First-principles data

Within HISS, the oxygen vacancy near the interface between Al2O3 and As-terminated GaAs(001) (1.8 Å into the amorphous Al2O3 from interface 1, the upper As-terminated (001) face of GaAs against Al2O3, total charge 0, reaction: the O vacancy + H2 → 2 H on its cations) (remark: one path at one site in one model; not checked against measurements) is found to have a total-energy change from initial to final state of -0.67 eV.
the second intermediate in the aqueous cleavage of the Si-O bond of Si(OH)F2-OH by H2PO4⁻ (3 further explicit waters, etchant at 1 mol/L, associative path; at this point: adduct) was studied in B3LYP-D4/C-PCM, where its Si–O(leaving group) distance equals 1.865 angstrom.
An O atom (bonded to 2 Ga and 1 Zn; 2.79 Å from the defect) at an O vacancy with one H 2.5 Å away (charge -1; as H on metal; the missing O was bonded to 1 In and 2 Zn; the metals nearest to the vacant site are Zn at 1.2 Å, In at 1.9 Å, Zn at 2.8 Å, Ga at 3.1 Å and Ga at 3.4 Å) in InGaZnO4 in a low-density amorphous state at 5.24 g/cm³ was studied in r²SCAN (remark: not checked against measurements; a learned potential made the glass; metals trap two of the electrons, and in HSE06 such forms are almost never as stable as charge +1; without the cell's charged background, about 0.2 eV higher per unit of positive charge; with the core hole its sign may differ), where its initial-state O 1s core-level binding energy shift relative to the O average in the defect-free film equals -0.26 eV and its initial-state oxygen 1s core-electron binding energy minus that of the same atom without the defect equals -0.28 eV.
A neutral N atom on Si's site in clean Si(001)-2×1 at an in-plane strain of −1.5% (A = 2.29 nm² per surface cell) was studied in r2SCAN+rVV10 (remark: this method missed its lab check; includes a rearrangement of the surface), where its segregation energy from layer 9 to the surface layer, negative if favorable equals -2.33 eV, its segregation energy from layer 9 to layer 3 (between dimer rows), negative if favorable equals 0.09 eV, its segregation energy to the 3rd atomic layer from the 9th, under a dimer row (negative = energetically favored) equals -1.37 eV, its segregation energy from the ninth to the fourth atomic layer (between the dimer rows), negative if favourable equals 0.03 eV, its E(layer 4, under a dimer row) − E(layer 9) equals -1.53 eV and its layer-9-to-layer-6 segregation energy, negative values favour segregation equals 0.02 eV.
Within optB88-vdW//rev-vdW-DF2, the reaction 5 MoOCl4(g) + 13/2 Si2H6(g) → Mo5Si3(s) + 5 SiCl4(g) + 5 SiO(g) + 39/2 H2(g) (remark: this method missed its lab check, putting depositions too far uphill) is found to have a ZPE-uncorrected reaction energy (electronic energies only) of -8.23 eV, a free energy of reaction, ΔG_r, at 200 °C and a partial pressure of 1 bar for each gas of -18.37 eV, a free energy of reaction, ΔG_r, at 300 °C and a partial pressure of 1 bar for each gas of -20.28 eV and a free energy of reaction, ΔG_r, at 400 °C and a partial pressure of 1 bar for each gas of -22.20 eV.
P vacancy near the pseudomorphic In0.5Ga0.5P/GaAs(001) interface (3.5 Å into the In0.5Ga0.5P from interface 1, at a site bonded to 2 Ga + 2 In, Fermi level at the VBM of GaAs, against black P) was studied in r²SCAN (remark: one site in one model; not checked against measurements), where its defect formation energy in charge state +1 equals 2.37 eV, its defect formation energy in charge state 0 equals 2.92 eV and its defect formation energy in charge state -1 equals 3.55 eV.
Fluorine incorporated on the oxygen sublattice adjacent to aluminum incorporated on the hafnium sublattice in orthorhombic hafnia in Pca21 (charge -1, spin 1/2, on the O site with 3 Hf at a mean 2.10 Å, about C1 symmetry, nucleus: Hf with 6 O at 2.05 to 2.38 Å and 1 F at 2.47 Å, with the most spin) was studied in HSE (remark: hardly checked against measurements for such a metal; this charge is never the stable one; the electron may be partly the host's own; the orbital term is left out, and may be large; the isotropic part lacks core polarization), where its principal component of A(¹⁷⁷Hf) with the smallest absolute value equals 7.52 MHz, its ¹⁷⁷Hf HFC principal value A_ii (second largest in magnitude) equals 10.2 MHz and its hafnium-177 hyperfine interaction tensor eigenvalue farthest from zero equals 28.4 MHz.
A Ga atom (bonded to 5 O; 3.96 Å from the defect) at an O vacancy (charge 0; the missing O was bonded to 1 In and 2 Ga; nearest metals Ga at 1.6 Å, Ga at 1.6 Å, In at 2.3 Å, Ga at 3.5 Å and Ga at 3.8 Å) in amorphous oxide with a metal composition of In:Ga:Zn = 2:3:1 was studied in LAK on r2SCAN geometries (remark: such values missed their lab check; a learned potential made the glass), where its NQCC C_Q for Ga-71 equals -36.1 MHz.